Simulation summary

Task: estimate the ωB97M-V/SMD//B3LYP-D4 with no outer waters and a literature proton hydration energy result for the aqueous equilibrium [Cu(C3H2O4)(H2O)3] ⇌ [Cu(C3H2O4)(OH)(H2O)2]⁻ + H⁺ (ligand, in any protonation state: malonate) (remark: this method missed its lab check; the method's mean absolute error on like measurements is 4.1 log units).
Answer: negative base-10 logarithm of the acid dissociation constant at 25 °C 7.2 and standard Gibbs energy of reaction (Δ_rG°) at 25 °C 41.1 kJ mol⁻¹